| compound | case | functional | remark | result |
|---|---|---|---|---|
| amorphous In-Ga-Zn oxide (In:Ga:Zn = 2:1:2) | In atom (neighbours O at 2.10, 2.12, 2.15, 2.24 and 2.32 Å; nearest metal Zn at 2.99 Å; 3.68 Å from the defect) at interstitial H (charge 0; as H on metal; nearest metals Zn at 1.7 Å, Zn at 1.8 Å, In at 2.9 Å, In at 3.3 Å and In at 3.5 Å) | HSE06 on r2SCAN geometries | a learned potential made the glass; the structure isn't a minimum in HSE06; this method's Ga and In couplings were 30 to 70% too small in two measured radicals; the isotropic part lacks core polarization; this form is never the stable one in HSE06 | isotropic ¹¹⁵In hyperfine coupling -35.5 MHz; principal ¹¹⁵In hyperfine value (smallest in size) -34.9 MHz; principal ¹¹⁵In hyperfine value (middle in size) -35.4 MHz; principal ¹¹⁵In hyperfine value (largest in size) -36.4 MHz |
| Sc in hcp Ru at the symmetric tilt grain boundary with boundary plane (11-21) and rotation axis [1-100] | substituting on the most open Ru site, one solute atom per 0.84 nm² | r2SCAN | this method missed its lab check | segregation energy from a substitutional site in bulk Ru (negative if bound) -0.58 eV |
| Al_N in a stack of (010)-oriented m-HfO2 between (001)-oriented TiN electrodes | 2.4 Å from the electrode's outer plane at interface 1, at a site bonded to 5 Ti, 9.4×10¹³ per cm² | PBEsol | one site in one model; the defect moves or rebonds away from this site; not checked against measurements | formation energy at the electrode's Fermi level (against fcc Al and N2 molecules) 2.73 eV |
| an adlayer of CH on Si/Ti-terminated Ti5Si3(0001) | 1.44 nm² cell | optB88-vdW//rev-vdW-DF2 | not checked against measurements; the program warned about an electronic state | mean formation energy per adsorbate (0.7 per nm², against CH4(g) and H2(g)) 0.31 eV |
| bare Cu(111) | C atom (bonded to 3 H and C; one of 2 alike) of intact adsorbed acetylacetone (enol), coverage 1.14 per nm² | RPBE ΔSCF on r2SCAN+rVV10 geometries | not checked against measurements | core-level C 1s binding-energy shift (relative to C bonded to 3 H and C in gaseous Hacac, 1.50 Å from its heavy neighbour, after adding the adsorbate-free surface's work function) -1.22 eV |
| reaction Mo(N(CH3)2)4* → Mo(N(CH3)2)3* + N(CH3)2* on Mo(111) | - | harmonic transition-state theory on RPBE//rev-vdW-DF2 | - | log10 of the forward rate constant in s⁻¹ (200 °C) 12.9; log10 of the forward rate constant in s⁻¹ (300 °C) 12.9; log10 of the forward rate constant in s⁻¹ (400 °C) 12.8; log10 of the backward rate constant in s⁻¹ (300 °C, per site at unit coverages) -17.1; log10 of the reaction probability per collision from the gas (300 °C) -5.5 |
| AlN(10-10), with one OH on each top Al and one H on each top N | band of the bend of NH bonded to three Al (10 modes per cell), 0.9 nm² cell | r2SCAN+rVV10 | not checked against measurements | infrared intensity (per cell, field normal to the surface) 22 km/mol |
| an isolated pair of neutral B and Te atoms | lowest electronic state found, spin-unrestricted | scalar-relativistic r2SCAN | - | expectation value of S² (0.45 Å apart) 0.75; expectation value of S² (0.5 Å apart) 0.75; expectation value of S² (0.6 Å apart) 0.75; expectation value of S² (0.7 Å apart) 0.75; expectation value of S² (0.8 Å apart) 0.75; expectation value of S² (0.9 Å apart) 0.75 |
| the gas-phase protolysis TaCl5 + HCOOH → Ta(HCOO)Cl4 + HCl | - | CCSD(T)//ωB97X-D3(BJ) | the same calculation in ωB97M-V missed its lab check on transition metals' reaction enthalpies | reaction enthalpy at 298 K -33.4 kJ/mol |
| gaseous Ru(cyclo[C(CHCH3)CHCHCHCHCH])(chd) | chd: 1,3-cyclohexadiene | ωB97M-V//ωB97X-D3(BJ) | - | ground-state spin multiplicity 2 |
| bare Rh(111) | Si atom (bonded to 4 O) of intact adsorbed Si(OEt)4, coverage 1.01 per nm² | RPBE ΔSCF on r2SCAN+rVV10 geometries | not checked against measurements; the hole is probably overscreened in this small cell | core-level Si 2p3/2 binding-energy shift (relative to Si bonded to 4 O in gaseous Si(OEt)4, after adding the adsorbate-free surface's work function) 0.72 eV |
| amorphous SiO2 with 4.1 OH per nm² | reaction O-[C4H12NSi]* + HfCp(OMe)3 → O-Hf(C5H5)(OMe)2* + [C4H12NSi]OMe (HfCp(OMe)3 = (cyclopentadienyl)trimethoxohafnium) at a full inhibitor layer of bis(dimethylamino)dimethylsilane (bound by SiMe2(NMe2)2 + H* → SiC4H12N* + C2H7N; 2.1 per nm²), 1.45 nm² cell, gas at 10 Pa | transition-state theory on rev-vdW-DF2//r2SCAN+rVV10 | not checked against measurements; an unconfirmed saddle; one patch of a glass that a learned potential made; the slab has a lower form; with estimated vibrations | log10 of the rate constant of the reaction from the adsorbed state in s⁻¹ (250 °C) -7.9 |